First-principles data

| formula | symmetry | functional | remark | formation energy per atom [eV per atom] |
|---|---|---|---|---|
| ZrTe2S | P21/m | DFT (LDA) | doubtful: it includes the strain energy of another functional's geometry | -0.92 |
| ZrMoS4 | Pm | LAK | doubtful: it includes the strain energy of another functional's geometry | -1.13 |